Ac3YRb4O8 (space group R-3m, rhombohedral) / r2SCAN / effective mass of electrons 0.43 m_0
alpha-BeH2 (space group Ibam) / r2SCAN / effective mass of electrons 0.55 m_0
AuLuS2 (space group P6_3/mmc, hexagonal) / r2SCAN+rVV10 / effective mass of electrons 0.54 m_0
PuO2(O2)·4H2O (space group C2/c, monoclinic) / r2SCAN+rVV10 / effective mass of electrons 13.00 m_0
UTm2Na2S6 (space group C2/m, monoclinic) / r2SCAN / effective mass of electrons 19.00 m_0
CaMn3Cl8 (space group R-3m) / r2SCAN+U+rVV10 / effective mass of electrons 2.40 m_0
RbAgH2F4 (space group I222, orthorhombic) / r2SCAN / effective mass of electrons 0.61 m_0
Re2NS2Cl11 (space group C2/c, monoclinic) / r2SCAN+rVV10 / effective mass of electrons 21.00 m_0
C13H17NO (space group P2_1, monoclinic) / r2SCAN+rVV10 / effective mass of electrons 7.00 m_0
HgHfCl6 (space group R-3) / r2SCAN+rVV10 / effective mass of electrons 0.81 m_0
CsSmMnBr6 (space group P312) / r2SCAN+U+rVV10 / effective mass of electrons 1.30 m_0
Y6MgSi2S14 (space group P3) / r2SCAN / effective mass of electrons 0.92 m_0
BaLi2AsH (space group Cmcm, orthorhombic) / r2SCAN / effective mass of electrons 0.47 m_0
Nb2TiO7 (space group Cm, monoclinic) / r2SCAN / effective mass of electrons 0.91 m_0
MnTh2N4 (space group I4/mmm) / r2SCAN / effective mass of electrons 0.37 m_0
Ag2InGaSe4 (space group I-4) / r2SCAN+rVV10 / effective mass of electrons 0.09 m_0
Cs3P2Cl9 (space group P-3m1, trigonal) / r2SCAN+rVV10 / effective mass of electrons 0.62 m_0
RhAuO2 (space group P6_3/mmc, hexagonal) / r2SCAN / effective mass of electrons 0.57 m_0
CsAcF4 (space group P4/mmm) / r2SCAN / effective mass of electrons 0.56 m_0
MnBiSe2I (space group C2/m, monoclinic) / r2SCAN+rVV10 / effective mass of electrons 0.41 m_0
Sc2LiSbO6 (space group R3, rhombohedral) / r2SCAN / effective mass of electrons 0.83 m_0
SnMnO4 (space group I4_1md, tetragonal) / r2SCAN+U / effective mass of electrons 1.10 m_0
MgBaSe2 (space group Cmcm, orthorhombic) / r2SCAN+rVV10 / effective mass of electrons 0.46 m_0
HgK3Rb3Br8 (space group R-3m, rhombohedral) / r2SCAN+rVV10 / effective mass of electrons 0.77 m_0